Calculated properties

low-density non-crystalline InGaZnO4 (mass density 5.24 g/cm³), Zn atom (neighbours O at 1.85, 1.92, 2.02 and 2.19 Å; nearest metal Zn at 2.76 Å; 2.3 Å from the defect) at an O vacancy (charge +2; the missing O was bonded to 2 In and 2 Zn; nearest metals In at 2.0 Å, Zn at 2.2 Å, Zn at 2.3 Å, Ga at 3.4 Å and Ga at 3.8 Å) / LAK on r2SCAN geometries (remark: such values missed their lab check; a learned potential made the glass; includes a lasting rearrangement of the glass; the sign means little, as η is near 1) / nuclear quadrupole coupling constant C_Q of ⁶⁷Zn -31.5 MHz / quadrupolar asymmetry parameter ηQ 0.95